Simulation summary

* the reaction Ir(EtCp)(CO)2* → Ir(cyclo[C(CHCH3)CHCHCHCH])(CO)2* + H* on Ir(111) precovered with 1.9 (EtCp) per nm², 1.61 nm² cell: harmonic transition-state theory on r2SCAN+rVV10//rev-vdW-DF2 (remark: the same calculation in rev-vdW-DF2 missed its lab check on clean surfaces' barriers; an adsorbate's ring lies on the surface, and has nearly left its metal; may be too fast, as any rise to the separated fragments isn't counted) decadic logarithm of the forward rate coefficient in s⁻¹ at 200 °C 8.9, decadic logarithm of the forward rate coefficient in s⁻¹ at 300 °C 9.7, decadic logarithm of the forward rate coefficient in s⁻¹ at 400 °C 10.2
* reaction CuI* + H* → Cu* + HI* on Al/Cu-terminated θ-CuAl2(101): harmonic transition-state theory on RPBE//rev-vdW-DF2 (remark: only an estimate, as no saddle converged) log10 k$_{fwd}$ (s⁻¹ per site, unit coverages) at 200 °C -3.7, log10 k$_{fwd}$ (s⁻¹ per site, unit coverages) at 300 °C -0.8, log10 k$_{fwd}$ (s⁻¹ per site, unit coverages) at 400 °C 1.2, log10 of the reverse rate coefficient in s⁻¹ per surface site at 300 °C, for unit coverages of the reacting species 11.2
* reaction (CH3)2NNH2* → N(CH3)2* + NH2* on Ru(0001) precovered with 1.9 (MeCp) per nm², periodic surface cell of 1.59 square nanometres: harmonic transition-state theory on r2SCAN+rVV10//rev-vdW-DF2 (remark: the same calculation in rev-vdW-DF2 missed its lab check on clean surfaces' barriers; may be too fast, as any rise to the separated fragments isn't counted) decadic logarithm of the forward rate coefficient in s⁻¹ at 200 °C 9.6, decadic logarithm of the forward rate coefficient in s⁻¹ at 300 °C 10.2, decadic logarithm of the forward rate coefficient in s⁻¹ at 400 °C 10.7
* reaction SiH4* + F* → SiH3* + HF* on Ru/Si-terminated CsCl-type RuSi(110) precovered with 12.3 F per nm², periodic surface cell of 0.97 square nanometres: harmonic transition-state theory on RPBE//rev-vdW-DF2 (remark: the surface itself rearranges; the layer rearranges into a lower form than its reference; an adsorbed state may be short-lived; only a state on top of the layer, and a chemisorbed one may have been missed; it may split as it lands; the layer has a lower arrangement that the search missed; may include a further rebuilding of the surface) log10 k$_{fwd}$ (s⁻¹ per site, unit coverages) at 200 °C -12.8, log10 k$_{fwd}$ (s⁻¹ per site, unit coverages) at 300 °C -8.7, log10 k$_{fwd}$ (s⁻¹ per site, unit coverages) at 400 °C -5.8
* reaction SiF$_4$* → SiF$_3$* + F* on Si-terminated MnP-type RhSi(011) (axes b < a < c) precovered with 15.2 Si per nm², periodic surface cell of 1.58 square nanometres: harmonic transition-state theory on optB88-vdW//rev-vdW-DF2 (remark: the same calculation in rev-vdW-DF2 missed its lab check on clean surfaces' barriers) decadic logarithm of the forward rate coefficient in s⁻¹ at 200 °C 3.0, decadic logarithm of the forward rate coefficient in s⁻¹ at 300 °C 4.5, decadic logarithm of the forward rate coefficient in s⁻¹ at 400 °C 5.6, log10 of the reverse rate coefficient in s⁻¹ per surface site at 300 °C, for unit coverages of the reacting species -0.8, base-10 logarithm of the reactive sticking coefficient at 300 °C -7.6
* reaction AlH(CH$_3$)$_2$* → AlH(CH$_3$)* + CH$_3$* on Al-terminated RuAl(100) precovered with 6.5 CH$_3$ per nm², periodic surface cell of 1.07 square nanometres: harmonic transition-state theory on rev-vdW-DF2 (remark: this method missed its lab check on clean surfaces' barriers; the layer rearranges into a higher form than its reference, and a lower one may exist) decadic logarithm of the forward rate coefficient in s⁻¹ at 200 °C 2.5, decadic logarithm of the forward rate coefficient in s⁻¹ at 300 °C 4.4, decadic logarithm of the forward rate coefficient in s⁻¹ at 400 °C 5.8, log10 of the reverse rate coefficient in s⁻¹ per surface site at 300 °C, for unit coverages of the reacting species 8.5, log₁₀ of the reaction probability per gas-surface collision at 300 °C, without blocking by the layer -5.4
* decomposition of surface-bound CH$_2$CCHC to surface-bound CHCCHC and hydrogen adatom on Rh(100): harmonic transition-state theory on optB88-vdW//rev-vdW-DF2 (remark: the same calculation in rev-vdW-DF2 missed its lab check on barriers) decadic logarithm of the forward rate coefficient in s⁻¹ at 200 °C 10.7, decadic logarithm of the forward rate coefficient in s⁻¹ at 300 °C 11.1, decadic logarithm of the forward rate coefficient in s⁻¹ at 400 °C 11.4, log10 of the reverse rate coefficient in s⁻¹ per surface site at 300 °C, for unit coverages of the reacting species 7.0
* the reaction SiH3CH3* → CH3* + SiH3* on Si-terminated tetragonal MoSi2(112) precovered with 19.4 Mo per nm², 1.24 nm² cell: harmonic transition-state theory on RPBE//rev-vdW-DF2 (remark: an adsorbed state may be short-lived; it may split as it lands) decadic logarithm of the forward rate coefficient in s⁻¹ at 200 °C 5.7, decadic logarithm of the forward rate coefficient in s⁻¹ at 300 °C 6.8, decadic logarithm of the forward rate coefficient in s⁻¹ at 400 °C 7.7
* reaction Sc(MeCp)3* → Sc(MeCp)2* + (MeCp)* on Al/Sc-terminated Al3Sc(111) precovered with 2.0 (MeCp) per nm², periodic surface cell of 2.03 square nanometres: harmonic transition-state theory on rev-vdW-DF2 (remark: this method missed its lab check on clean surfaces' barriers; the surface itself rearranges; the barrier may be too high, as the path starts above the reactants' lowest state; the layer rearranges into a higher form than its reference, and a lower one may exist; no saddle, and the path may rise further; may be too fast, as any rise to the separated fragments isn't counted) decadic logarithm of the forward rate coefficient in s⁻¹ at 200 °C 7.1, decadic logarithm of the forward rate coefficient in s⁻¹ at 300 °C 7.9, decadic logarithm of the forward rate coefficient in s⁻¹ at 400 °C 8.6
* reaction Ti(N(CH3)2)4* → Ti(CH3NCH2)(N(CH3)2)3* + H* on Si-terminated C54-TiSi2(111) precovered with 5.5 I per nm², periodic surface cell of 1.82 square nanometres: harmonic transition-state theory on optB88-vdW//rev-vdW-DF2 (remark: the same calculation in rev-vdW-DF2 missed its lab check on clean surfaces' barriers; the barrier may be too high, as the path starts above the reactants' lowest state; may be too fast, as any rise to the separated fragments isn't counted) decadic logarithm of the forward rate coefficient in s⁻¹ at 200 °C 5.0, decadic logarithm of the forward rate coefficient in s⁻¹ at 300 °C 6.3, decadic logarithm of the forward rate coefficient in s⁻¹ at 400 °C 7.1
* the reaction HCOOH* → HCO* + OH* on Mo(110) precovered with 4.5 N(CH3)2 per nm², 1.12 nm² cell: harmonic transition-state theory on optB88-vdW//rev-vdW-DF2 (remark: the same calculation in rev-vdW-DF2 missed its lab check on clean surfaces' barriers; the layer rearranges into a higher form than its reference, and a lower one may exist) decadic logarithm of the forward rate coefficient in s⁻¹ at 200 °C 7.9, decadic logarithm of the forward rate coefficient in s⁻¹ at 300 °C 8.7, decadic logarithm of the forward rate coefficient in s⁻¹ at 400 °C 9.3, log10 of the reverse rate coefficient in s⁻¹ per surface site at 300 °C, for unit coverages of the reacting species -2.8
* conversion of adsorbed Pt(C$_2$H$_5$)F$_5$ and adsorbed hydrogen into adsorbed PtF$_5$ and adsorbed C$_2$H$_6$ on Pt(111): harmonic transition-state theory on RPBE//rev-vdW-DF2 (remark: only an estimate, as no saddle converged) log10 k$_{fwd}$ (s⁻¹ per site, unit coverages) at 200 °C -5.5, log10 k$_{fwd}$ (s⁻¹ per site, unit coverages) at 300 °C -2.1, log10 k$_{fwd}$ (s⁻¹ per site, unit coverages) at 400 °C 0.3, log10 of the reverse rate coefficient in s⁻¹ per surface site at 300 °C, for unit coverages of the reacting species -0.1